Calculated properties

r2SCAN's bands fitted to HSE06's (with spin-orbit coupling) run on rhombohedral CaIn₂N₂ in R3̄m, rhombohedral finished: energy gap Eg of the band structure used, at the HSE06+SOC level = 1.30 eV
r2SCAN's bands fitted to HSE06's (with spin-orbit coupling) run on chalcopyrite NaPN2 in I-42d finished: energy gap Eg of the band structure used, at the HSE06+SOC level = 6.16 eV
r2SCAN's bands fitted to HSE06's (with spin-orbit coupling) run on orthorhombic CdIn₂GeN₄ in Pmn2₁, orthorhombic, temperature: 300, bands: hse06, carriers: holes, doping: 19 finished: energy gap Eg of the band structure used, at the HSE06+SOC level = 1.39 eV
r2SCAN's bands fitted to HSE06's (with spin-orbit coupling) run on rhombohedral BiGeTe₃ in R3̄, rhombohedral, temperature: 600, bands: hse06, carriers: electrons, doping: 19 finished: energy gap Eg of the band structure used, at the HSE06+SOC level = 0.16 eV